C16H6S6 (P21/c); r²SCAN+rVV10; C 2p PDOS per atom integrated over occupied states: 3.1; H 1s PDOS per atom integrated over occupied states: 0.7; H 1s-band center vs. VBM (occupied states): -7.26 eV; S 3p PDOS per atom integrated over occupied states: 3.9; S 3p-band center vs. VBM (occupied states): -4.38 eV
PtRhSbO6 (P-31c); r2SCAN; Pt 5d PDOS per atom integrated over occupied states: 7.6; Pt 5d-band center vs. VBM (occupied states): -4.40 eV; Rh 4d PDOS per atom integrated over occupied states: 7.2; Rh 4d-band center vs. VBM (occupied states): -2.36 eV; Sb 5s PDOS per atom integrated over occupied states: 0.7; Sb 5s-band center vs. VBM (occupied states): -9.09 eV
La2(CN2)3 (C2/m); r2SCAN; N 2p PDOS per atom integrated over occupied states: 3.8; N 2p-band center vs. VBM (occupied states): -3.08 eV
Tl2RhF8 (C2/m); r2SCAN; F 2p PDOS per atom integrated over occupied states: 5.5; mean energy of the filled fluorine 2p states measured from the Fermi level: -4.97 eV
Rb2Sm2PaTe6 (C2/m); r²SCAN+rVV10; Rb 4p PDOS per atom integrated over occupied states: 6.0; Rb 4p-band center vs. VBM (occupied states): -11.87 eV; Sm 5d PDOS per atom integrated over occupied states: 1.9; Pa 6d PDOS per atom integrated over occupied states: 2.5; Pa 5f PDOS per atom integrated over occupied states: 1.8; Pa 5f-band center vs. VBM (occupied states): -0.71 eV
Sr4Au3Ge (Pmm2); r2SCAN; Au 5d PDOS per atom integrated over occupied states: 9.8; mean energy of the filled gold 5d states measured from the Fermi level: -4.67 eV; Ge 4s PDOS per atom integrated over occupied states: 1.8; mean energy of the filled germanium 4s states measured from the Fermi level: -7.81 eV; Ge 4p PDOS per atom integrated over occupied states: 3.9; mean energy of the filled germanium 4p states measured from the Fermi level: -1.38 eV
C18H18N2O (P-1); r²SCAN+rVV10; N 2p PDOS per atom integrated over occupied states: 3.4; N 2p-band center vs. VBM (occupied states): -4.92 eV
ilmenite-type NaMgCl3; r2SCAN; Cl 3p PDOS per atom integrated over occupied states: 5.8; Cl 3p-band center vs. VBM (occupied states): -1.07 eV